Simulation summary

Formula, Case, Theory, Remark, Result
methyl-functionalized amorphous SiO2 (model of SiOCH) with 2.8 Si-CH3/nm² and 1.4 OH/nm², "reaction O-H* + Si2H6 → O-SiH2(SiH3)* + H2, 1.45 nm² periodic slab, gas held at 10 Pa", transition-state theory on optB88-vdW//r2SCAN+rVV10, r2SCAN+rVV10 missed its lab check on sticking probabilities; one patch of a glass that a learned potential made; the slab may have a lower form, "log10 of the net rate per site in s⁻¹, ignoring competing reactions (150 °C) -11.9; log10 of the net rate per site in s⁻¹, ignoring competing reactions (250 °C) -9.5; log10 of the net rate per site in s⁻¹, ignoring competing reactions (350 °C) -7.9; log10 of the net rate per site in s⁻¹, ignoring competing reactions (450 °C) -6.7"
"NH2/NH-terminated amorphous Si3N4 (4.3 NH2/nm², 4.3 NH/nm²)", "reaction [C5H9O2]* + HfCp(NMe2)3 → NMe2* + [C5H9O2]Hf(C5H5)(NMe2)2 (HfCp(NMe2)3 = (cyclopentadienyl)tris(dimethylamido)hafnium) at a full inhibitor layer of pivalic acid (bound by tBuCOOH + NH2* → C5H9O2* + NH3; 3.4 per nm²), 1.16 nm² periodic slab, gas held at 10 Pa", transition-state theory on rev-vdW-DF2//r2SCAN+rVV10, "not checked against measurements; from a constrained structure, not a true saddle; its edge-sharing tetrahedra may be unusually reactive; one patch of a glass that a learned potential made; other bonds change too; the final products' energy is unknown; the slab has a lower form; with estimated vibrations", "log10 of the net rate per site in s⁻¹, ignoring competing reactions (150 °C) -76.9; log10 of the net rate per site in s⁻¹, ignoring competing reactions (250 °C) -63.0; log10 of the net rate per site in s⁻¹, ignoring competing reactions (350 °C) -53.6"
a-HfO2 (6.7 OH/nm²), "reaction HfCl4 → HfCl3* + Cl*, 1.19 nm² periodic slab, gas held at 10 Pa", transition-state theory on HSE06-D3(BJ)//r2SCAN+rVV10, "r2SCAN+rVV10 missed its lab check on sticking probabilities; one patch of a glass that a learned potential made; the product can fall back, so it assumes a further step that takes 1 s", "log10 of the net rate per site in s⁻¹, ignoring competing reactions (150 °C) -2.7; log10 of the net rate per site in s⁻¹, ignoring competing reactions (250 °C) -2.1; log10 of the net rate per site in s⁻¹, ignoring competing reactions (350 °C) -1.7; log10 of the net rate per site in s⁻¹, ignoring competing reactions (450 °C) -1.5"
bare tungsten(110), "reaction Hf(OiPr)4 → Hf(OiPr)3* + OiPr* (Hf(OiPr)4 = tetraisopropoxohafnium) at a full inhibitor layer of bis(dimethylamino)dimethylsilane (bound by SiMe2(NMe2)2 → SiC4H12N* + C2H6N*; 1.3 per nm²), less one molecule per cell,, 1.48 nm² periodic slab, gas held at 10 Pa", transition-state theory on r2SCAN+rVV10, "not checked against measurements; the product can fall back, so it assumes a further step that takes 1 s; with estimated vibrations", "log10 of the net rate per site in s⁻¹, ignoring competing reactions (150 °C) -3.1; log10 of the net rate per site in s⁻¹, ignoring competing reactions (250 °C) -2.5; log10 of the net rate per site in s⁻¹, ignoring competing reactions (350 °C) -2.1"
amorphous Al2O3 with 7.2 OH per nm², "reaction WOCl4 → WOCl3* + Cl* (with one of the surface's O pulled off it and onto the W in the product's settled form), 1.11 nm² cell, gas at 10 Pa", transition-state theory on ωB97M-V//r2SCAN+rVV10, "r2SCAN+rVV10 missed its lab check on sticking probabilities; a higher saddle may lie on the way; includes a surface proton's move; one patch of a glass that a learned potential made; other bonds change too; the product can fall back, so it assumes a further step that takes 1 s; the slab has a lower form; with estimated vibrations", "log10 of the net rate per site in s⁻¹, ignoring competing reactions (150 °C) 4.1; log10 of the net rate per site in s⁻¹, ignoring competing reactions (250 °C) 4.0; log10 of the net rate per site in s⁻¹, ignoring competing reactions (350 °C) 3.4; log10 of the net rate per site in s⁻¹, ignoring competing reactions (450 °C) 1.3"
bare Ru(0001), "reaction Hf(NMe2)4 → Hf(NMe2)3* + NMe2* (Hf(NMe2)4 = tetrakis(dimethylamido)hafnium) at a full inhibitor layer of methoxytrimethylsilane (bound by SiMe3(OMe) → SiC4H11O* + ½ H2; 2.5 per nm²), less one molecule per cell,, 1.57 nm² cell, gas at 10 Pa", transition-state theory on optB88-vdW//r2SCAN+rVV10, "not checked against measurements; from a constrained structure, not a true saddle; the product can fall back, so it assumes a further step that takes 1 s; with estimated vibrations", "log10 of the net rate per site in s⁻¹, ignoring competing reactions (150 °C) -9.1; log10 of the net rate per site in s⁻¹, ignoring competing reactions (250 °C) -11.2; log10 of the net rate per site in s⁻¹, ignoring competing reactions (350 °C) -12.6"